First-principles data

We ran r²SCAN on the (010) face of Au2 Ge1 K2 Se4 (space group No. 70) (14.0 Å film) (remark: doubtful: it includes the strain energy of another functional's geometry) and found that its specific surface energy is 0.20 J/m².
When the (110) surface of TaRu2Al (space group P4/mmm) (6.6 Å film) is calculated with MACE-MPA-0 (machine-learned potential), the specific surface energy is 2.24 J/m².
We ran GGA-PBEsol on the (110) face of titanium tantalum silicide (TiTaSi₄) (space group No. 22) (4.1 Å film) and found that its specific surface energy is 2.19 J/m².
We ran GGA-PBE on the (112̄0) face of C1 N1 V1 W1 (space group No. 160) (6.0 Å film) (remark: doubtful: it includes the strain energy of another functional's geometry) and found that its specific surface energy is 2.12 J/m².
When the (001) surface of FeB-type HfSi (space group Pnma) (5.2 Å film) is calculated with PET-OMat-S (machine-learned potential), the specific surface energy is 2.20 J/m².
When the (100) surface of ZrGa3 (space group I4/mmm) (3.9 Å film) is calculated with GGA-PBEsol, the specific surface energy is 1.66 J/m².
We ran GGA-PBEsol on the (112̄0) face of C2 Si1 Ti1 (space group No. 156) (8.1 Å film) and found that its specific surface energy is 2.08 J/m².
When the (112̄0) face of Hg-In compound HgIn (space group No. 166) (11.1 Å film) is calculated with PBE+D3 (remark: doubtful: it includes the strain energy of another functional's geometry), the specific surface energy is 0.54 J/m².